Σ43 (335)[1-10] symmetric tilt grain boundary in diamond-cubic Ge; DFT-r2SCAN (remark: may depend on the cell's size); shortest Ge–Ge interatomic distance: 2.40 angstrom